DFT results

CaCl2-type GeO2 [Pnnm] (at 4.5 GPa) was studied in HSE06 hybrid DFT, where its theoretical band gap equals 4.05 eV. In the lab, GeO2 (rutile, P42/mnm) at ambient pressure shows a band gap of 4.68 eV.